First-principles data

Boltzmann equation in the hybrid HSE06 predicts that chalcopyrite CuGaTe2 (temperature: 300) has a mean phonon thermal conductivity at 300 K from Boltzmann transport with the HSE06 hybrid functional of 9.87 W m-1 K-1, a HSE06-BTE phonon thermal conductivity at 300 K, minimised over all directions of 9.69 W m-1 K-1, a ratio of κ_L along the most conductive direction to that along the least conductive at 300 K (Boltzmann transport, HSE06) of 1.06, a HSE06-BTE average phonon linewidth normalized by frequency at 300 K of 1.07 % and an off-diagonal share of the lattice thermal conductivity at 300 K in an HSE06 BTE calculation of 1.25 %. Measurements on it find a thermal conductivity of 0.064 W/(cm K), or 6.4 W/(m K) (chalcopyrite).
Boltzmann equation in the hybrid HSE06 predicts that Hg3BeTe4 in P-43m (temperature: 300) has a mean phonon thermal conductivity at 300 K from Boltzmann transport with the HSE06 hybrid functional of 1.45 W m-1 K-1, a HSE06-BTE phonon thermal conductivity at 300 K, minimised over all directions of 1.45 W m-1 K-1, a ratio of κ_L along the most conductive direction to that along the least conductive at 300 K (Boltzmann transport, HSE06) of 1.00, a HSE06-BTE average phonon linewidth normalized by frequency at 300 K of 4.04 % and an off-diagonal share of the lattice thermal conductivity at 300 K in an HSE06 BTE calculation of 6.46 %.
Boltzmann equation in the hybrid HSE06 predicts that B3 BeS (temperature: 300) has a mean phonon thermal conductivity at 300 K from Boltzmann transport with the HSE06 hybrid functional of 168.62 W m-1 K-1, a HSE06-BTE phonon thermal conductivity at 300 K, minimised over all directions of 168.62 W m-1 K-1, a ratio of κ_L along the most conductive direction to that along the least conductive at 300 K (Boltzmann transport, HSE06) of 1.00, a HSE06-BTE average phonon linewidth normalized by frequency at 300 K of 0.30 % and an off-diagonal share of the lattice thermal conductivity at 300 K in an HSE06 BTE calculation of 0.48 %.
Boltzmann equation in the hybrid HSE06 gives AlSiO3 in P-31m (temperature: 300) a mean phonon thermal conductivity at 300 K from Boltzmann transport with the HSE06 hybrid functional of 59.22 W m-1 K-1, a HSE06-BTE phonon thermal conductivity at 300 K, minimised over all directions of 45.25 W m-1 K-1, a ratio of κ_L along the most conductive direction to that along the least conductive at 300 K (Boltzmann transport, HSE06) of 1.46, a HSE06-BTE average phonon linewidth normalized by frequency at 300 K of 0.55 % and an off-diagonal share of the lattice thermal conductivity at 300 K in an HSE06 BTE calculation of 1.06 %.